Cu$_{2}$O(100) slab in P4$_{3}$2$_{1}$2, t$_{film}$ = 3.7 Å
functional: hybrid DFT (HSE06)
remark: doubtful: a label or description may not fit the structure that was computed
electron affinity: 4.6 eV
experimental value: Cu2O (cuprite, Pn-3m): electron affinity 3.3 eV (approximate)

PbMnBr4 in P2/m, sheet, 1 layer
functional: r2SCAN+D3(BJ)
electron affinity: 3.6 eV